Calculated properties

* zinc-blende-type GaN alloyed with Zn and W at cation fractions of 12.5% and 4.17%, respectively, fully relaxed Ga40Zn6W2N48 supercell, one special quasi-random structure: r2SCAN+rVV10 (remark: not checked against measurements) energy above the wurtzite phase 4.4 meV per formula unit